{"formula": "silicon", "case": "Sn–C complex (Sn_Si–C_i), spin state with total moment 0 μB for defect charge 0 and 1 μB for defect charge -1", "xc": "DFT (r2SCAN)", "configuration-coordinate difference ΔQ between the q = 0 and q = -1 equilibrium geometries [amu^½ Å]": 1.24, "maximum atomic displacement between charge states 0 and -1 [angstrom]": 0.09}